Compound; Case; Theory; Remark; Perpendicular distance between facing atomic planes of neighbouring layers [Å]; Electrostatic potential of the top vacuum region relative to the bottom one [mV]; Rigid-layer shear mode frequency [cm-1]; Interlayer breathing mode of rigid layers [cm-1]; avg. ESP at upper-layer atoms minus avg. ESP at lower-layer atoms [mV]
2L GaS in the parallel AbbA BccB structure; biaxial strain ε = +2%, site order: bottom to top, uppercase = anion; rev-vdW-DF2; not checked against measurements; 3.097; -11.0; 16.8; 30.3; -11.1